Q: What does r2SCAN+rVV10 give for Sb$_2$Te$_3$ in P2$_1$/c?
A: The magnetic moment per atom is 0.00 μB per atom.

Task: estimate the r²SCAN result for Lu7NiPt16Cu8 in I4/mmm.
Answer: magnetic moment per atom 0.00 μB per atom